DFT results

compound; symmetry; system; theory; result
Mn2FeGe5; P-4n2; at 300 K; DFT (r2SCAN); "median mean free path (MFP) of heat-conducting phonons 15 nm; median heat-carrier speed 2.5 km/s; median lifetime of heat-carrying phonons 5.4 ps"
MnNb2S6; C2/m, #12; at 300 K; r2SCAN+rVV10; "cubic anharmonicity of the forces at classical thermal amplitudes as a percentage of the harmonic term 15; four-phonon share of heat-carrying phonon scattering in per cent 4; coherence contribution to lattice thermal conductivity in percent 1"